r2SCAN meta-GGA predicts that monoclinic La$_{5}$Ga intermetallic (space group C2/m, No. 12) has a states at the Fermi level of 1.07 per eV per atom.
HSE06 hybrid DFT predicts that monoclinic K$_{2}$Fe$_{3}$(P$_{2}$O$_{7}$)$_{2}$·2H$_{2}$O (space group P2$_{1}$/c, No. 14) has a calculated least direct gap of 3.88 eV.
r2SCAN meta-GGA predicts that MnPd14Al (space group P4/mmm) has a formation energy of -0.26 eV/atom.
r2SCAN meta-GGA predicts that InCrSeF2 (space group P4/mmm) has a mean Bader charge (In) of 0.88 e, a mean Bader charge (Cr) of 1.61 e, a mean Bader charge (Se) of -0.88 e and a mean Bader charge (F) of -0.80 e.